Formula; expt.; Method; Remark; ΔE_f [eV atom⁻¹]
2H-SiC; SiC (cubic, beta, F-43m): formation enthalpy = -65.3 kJ/mol (298.15 K); PBE; doubtful: it includes the strain energy of another functional's geometry; -0.27